First-principles data

r2SCAN-D4/SMD//B3LYP-D4 run on H3PO4-assisted hydrolysis of the Ge-H bond in Ge(SiH3)3-H, a SiGe cluster model, in water, 3 further explicit waters, etchant at 1 mol/L, direct path with no adduct (remark: this method missed its lab check; ωB97M-V's barriers for Ge and SiGe are far above those from measured etch rates) finished: Gibbs free energy barrier at 25 °C (largest rise from the reactants or any preceding minimum) = 140.6 kJ mol⁻¹, log10 of the Eyring rate constant per bond (s⁻¹) at 25 °C and 1 M etchant = -11.8